Q: What does hybrid DFT (HSE06) give for Rb₂HgBi (Cmcm)?
A: The enthalpy of formation is -0.27 eV/atom.

Task: estimate the PET-OMAD-S (machine-learned potential) result for cesium lead bromide (CsPbBr₃) (R-3c).
Answer: enthalpy of formation -1.41 eV/atom

Task: estimate the DFT-PBEsol result for Mg6GaSn (P4/mmm).
Answer: enthalpy of formation -0.12 eV/atom

Task: estimate the MACE-MPA-0+D3(BJ) (machine-learned potential) result for In₅SnSb₃Te (P1).
Answer: enthalpy of formation -0.06 eV/atom

Task: estimate the r2SCAN+rVV10 result for PbTi2O5 (C2).
Answer: enthalpy of formation -2.89 eV/atom

Q: What does SCAN+rVV10 give for TaCrSiC₃ (P3m1)?
A: The enthalpy of formation is 0.13 eV/atom.

Task: estimate the r2SCAN+SOC result for Ti₂PtCuAl₄ (Amm2).
Answer: enthalpy of formation -0.56 eV/atom

Q: What does rVV10 give for Lu₂PbI₂ (R-3m)?
A: The enthalpy of formation is -1.05 eV/atom.

Q: What does hybrid DFT (HSE06) give for Ag₃NiAl₄ (P4/mmm)?
A: The enthalpy of formation is -0.18 eV/atom.

Q: What does DFT (LDA) give for Rb2TeCl4I2 (I4/m) (remark: doubtful: it includes the strain energy of another functional's geometry)?
A: The enthalpy of formation is -1.32 eV/atom.

Task: estimate the DFT (LDA) result for Sr3CaAg6In2 (Pm) (remark: doubtful: it includes the strain energy of another functional's geometry).
Answer: enthalpy of formation -0.31 eV/atom

Q: What does DFT-PBEsol give for V₂Pd (Fmmm)?
A: The enthalpy of formation is -0.16 eV/atom.